Computed values

Task: estimate the vdW-DF-cx result for the (100) surface of Zr3CoGe2 [Pnma] (10.6 Å film).
Answer: work function φ 4.1 eV